First-principles data

## Mn2AgAl3 (P4/mmm, tetragonal)
r2SCAN results
E_form: -0.23 eV/atom

## C6H5Cl2NO (P2_1/c, monoclinic)
HSE06 results
calculated lowest direct bandgap: 3.11 eV
calculated E_gap with SO coupling: 3.06 eV

## AgScO2 (P6_3/mmc, hexagonal)
r2SCAN results
E_form: -2.50 eV/atom

## CaLaAuTe3 (Cmcm, orthorhombic)
r2SCAN+rVV10 results
electron effective mass: 0.60 m₀

## VAsO2Cl (P2_1/m, monoclinic)
r2SCAN+U results
ΔE_hull: 193 meV per atom
density: 4.17 g/cm³

## TiIrZn2 (Pmmn)
r2SCAN results
mean Bader basin volume V_Bader of Ti: 9.7 Å3
mean Bader basin volume V_Bader of Ir: 21.5 Å3
mean Bader basin volume V_Bader of Zn: 12.9 Å3

## CrMnPtGa (F-43m, cubic)
r2SCAN results
magnetic moment on the chromium atom: -3.15 Bohr magnetons
magnetic moment on the manganese atom: 3.93 Bohr magnetons
magnetic moment on the platinum atom: 0.18 Bohr magnetons
magnetic moment on the gallium atom: 0.06 Bohr magnetons

## Cd5ZnO6 (C2/m)
r2SCAN results
main component Vzz of the EFG tensor at Zn: -2.64 ×10²¹ V/m²
electric field gradient asymmetry η at the zinc nucleus: 0.16
Zn NQCC (absolute value): 7.80 MHz
highest nuclear quadrupole resonance frequency of zinc: 2.33 MHz